Calculated properties

WTa₄Se₁₀, Sb-on-Ta substitution (SbTa) (site 4 of 4) in a sheet, 1/8 substitution | rMS-RPBEl | work function Φ 5.25 eV
Pd₅YTe in P4/mmm, Gd-on-Y substitution (GdY), 1/4 substitution | SCAN+rVV10 | density of states within about 0.4 eV of the Fermi energy 0.341 states/eV per atom | degree of spin polarisation around EF -0.01 % | total magnetization of the cell 7.108 μB | maximum local spin moment 6.916 μB
Ni₅PtFe₆ in Cmmm, neutral vacant Fe site (VFe) (next to 4 Fe, 6 Ni and 2 Pt), 36-atom supercell | r²SCAN | density of states within about 0.4 eV of the Fermi energy 0.627 states/eV per atom | degree of spin polarisation around EF -55.64 % | total magnetization of the cell 61.08 μB | maximum local spin moment 3.143 μB
YTa2N4 in Cmcm, neutral Y vacancy, 42-atom cell | r²SCAN | average outward breathing displacement of the defect's nearest neighbours 0.076 Å | maximum atomic displacement in the host lattice 0.216 Å